optB88-vdW//rev-vdW-DF2 run on reaction C2* → 2 C* on Mo(110) precovered with 10.7 O per nm², 1.12 nm² cell (remark: not checked against measurements; the layer rearranges into a higher form than its reference, and a lower one may exist; the layer has a lower arrangement that the search missed) finished: reaction energy at infinite separation of the adsorbed species = -1.38 eV
RPBE//rev-vdW-DF2 run on CH2CHC* dissociation to CHCHC* + H* at the (111) surface of iridium (remark: not checked against measurements) finished: reaction energy at infinite separation of the adsorbed species = 0.20 eV
optB88-vdW//rev-vdW-DF2 run on OH decomposition (OH* → H* + O*) over I-modified Ru(0001) with 5.9 I adatoms per nm², 1.02 nm² cell (remark: not checked against measurements) finished: reaction energy at infinite separation of the adsorbed species = -0.17 eV
r²SCAN+rVV10//rev-vdW-DF2 run on the reaction RhF5* + AlH3F* → RhHF5* + AlH2F* on Al/Rh-terminated RhAl(110) (remark: this method puts whole depositions too far uphill; the surface itself rearranges) finished: reaction energy at infinite separation of the adsorbed species = 1.64 eV
RPBE//rev-vdW-DF2 run on the reaction SiI3OH* → SiI3* + OH* on Si-terminated Mo3Si(110) (remark: not checked against measurements) finished: reaction energy at infinite separation of the adsorbed species = -0.24 eV
rev-vdW-DF2 run on Al/Ir-terminated IrAl(110): AlH2(N(CH3)3)* -> AlH2* + N(CH3)3* (remark: this method puts whole depositions too far uphill; a bond is so stretched that an adsorbate may be little more than its pieces) finished: reaction energy at infinite separation of the adsorbed species = 0.15 eV
RPBE//rev-vdW-DF2 run on reaction Pt(cyclo[C(CH2)CHCHCHCH])* → Pt* + cyclo[C(CH2)CHCHCHCH]* on Si-terminated PtSi(011) (axes b < a < c) (remark: this method puts whole depositions too far uphill) finished: reaction energy at infinite separation of the adsorbed species = 0.50 eV
RPBE//rev-vdW-DF2 run on the reaction TiF4* → TiF3* + F* on N/Ti-terminated TiN(100) (remark: this method puts whole depositions too far uphill) finished: reaction energy at infinite separation of the adsorbed species = 0.99 eV